First-principles data

Mn13Si3 [Pm-3m], neutral silicon-on-manganese antisite (SiMn) (site 2 of 4), supercell of 32 atoms by r2SCAN (remark: doubtful) → density of electronic states g(E) within roughly 0.4 eV on either side of the Fermi level 0.587 states/eV per atom, spin polarisation near the Fermi level 99.17 %, M_tot per cell 11 Bohr magnetons, largest single-site spin moment (m_max) 3.093 Bohr magnetons
Pt3Ru2 [R-3m], gold replacing platinum (AuPt) (next to 12 Pt), 1/21 substitution by HISS → density of electronic states g(E) within roughly 0.4 eV on either side of the Fermi level 0.754 states/eV per atom
Mo4Ti4C3N5 [P3m1], boron replacing nitrogen (BN) (site 3 of 5), 6.67% B-doped by PBEsol → density of electronic states g(E) within roughly 0.4 eV on either side of the Fermi level 0.520 states/eV per atom
ZnMg14Si [P-6m2], neutral magnesium monovacancy (VMg) (next to 10 Mg and 2 Si), supercell of 32 atoms by HISS → density of electronic states g(E) within roughly 0.4 eV on either side of the Fermi level 0.339 states/eV per atom